{"formula": "Y8CoAu2", "sg": "C2/m", "xc": "PBEsol", "reflectance at 589 nm [%]": 53.67, "refractive index at 589 nm": 2.734, "extinction coefficient at 589 nm": 3.108, "refractive index at 193 nm": 1.192, "extinction coefficient at 193 nm": 1.733}
{"formula": "Hf3ZrTi2N4", "sg": "Cm", "xc": "r²SCAN", "reflectance at 589 nm [%]": 51.59, "refractive index at 589 nm": 2.867, "extinction coefficient at 589 nm": 2.956, "refractive index at 193 nm": 2.088, "extinction coefficient at 193 nm": 1.552}
{"formula": "V12Cr2FeRu", "sg": "I4/mmm", "xc": "r²SCAN", "reflectance at 589 nm [%]": 61.33}
{"formula": "TiCuNiAl", "sg": "F-43m", "xc": "r2SCAN+rVV10", "reflectance at 589 nm [%]": 44.97, "refractive index at 589 nm": 3.349, "extinction coefficient at 589 nm": 2.330, "refractive index at 193 nm": 1.547, "extinction coefficient at 193 nm": 2.262}
{"formula": "silver aluminum disulfide", "sg": "P3m1", "case": "Ca-on-Ag substitution, 25% Ca", "xc": "PBEsol", "reflectance at 589 nm [%]": 18.98, "refractive index at 589 nm": 2.523, "extinction coefficient at 589 nm": 0.211, "refractive index at 193 nm": 2.255, "extinction coefficient at 193 nm": 2.088}
{"formula": "Ba2Sr2SnS5", "sg": "Cm", "xc": "TASK", "remark": "doubtful", "reflectance at 589 nm [%]": 18.96, "extinction coefficient at 589 nm": 0.001}
{"formula": "copper thiophosphate", "sg": "I-42m", "case": "Si-on-P substitution, 1 in 4", "xc": "r²SCAN", "reflectance at 589 nm [%]": 27.76, "refractive index at 589 nm": 3.030, "extinction coefficient at 589 nm": 0.733, "refractive index at 193 nm": 2.237, "extinction coefficient at 193 nm": 1.420}
{"formula": "ScPdSn", "sg": "P-62m", "xc": "r²SCAN", "reflectance at 589 nm [%]": 52.08, "refractive index at 589 nm": 3.780, "extinction coefficient at 589 nm": 2.950, "refractive index at 193 nm": 1.353, "extinction coefficient at 193 nm": 2.163}
{"formula": "MgCdTe2", "sg": "P4/mmm", "xc": "SCAN", "reflectance at 589 nm [%]": 34.28, "refractive index at 589 nm": 3.782, "extinction coefficient at 589 nm": 0.391, "extinction coefficient at 193 nm": 2.284}
{"formula": "HfTiN2", "sg": "I4_1/amd", "xc": "PBEsol", "reflectance at 589 nm [%]": 82.42, "refractive index at 589 nm": 0.428, "extinction coefficient at 589 nm": 2.775, "refractive index at 193 nm": 2.351, "extinction coefficient at 193 nm": 1.768}
{"formula": "Si2PN", "sg": "P2/m", "xc": "PBEsol", "reflectance at 589 nm [%]": 35.47, "refractive index at 589 nm": 3.744, "extinction coefficient at 589 nm": 0.838, "refractive index at 193 nm": 1.997, "extinction coefficient at 193 nm": 2.293}
{"formula": "Ga5N3Se2S", "sg": "Pmm2", "xc": "OFR2", "reflectance at 589 nm [%]": 25.64, "refractive index at 589 nm": 3.013, "extinction coefficient at 589 nm": 0.323, "refractive index at 193 nm": 2.259, "extinction coefficient at 193 nm": 2.165}